Calculated properties

r2SCAN gives an As dangling bond (backed by one Al, one Ga and one In) near the interface of Al2O3 on As-terminated In0.5Ga0.5As(001) (1.0 Å into the In0.5Ga0.5As from interface 2, the lower As-terminated (001) face of In0.5Ga0.5As against Al2O3, total charge -1, reaction: As-H → bare As + H in a nearby bond) (remark: one path at one site in one model; the bonds that change differ from those named; not checked against measurements) an energy of the initial state relative to the neutral passivated site alone and an electron at the conduction edge of In0.5Ga0.5As of 0.60 eV, an energy of the transition state relative to the neutral passivated site alone and an electron at the conduction edge of In0.5Ga0.5As of 1.49 eV and an energy of the final state relative to the neutral passivated site alone and an electron at the conduction edge of In0.5Ga0.5As of 0.66 eV.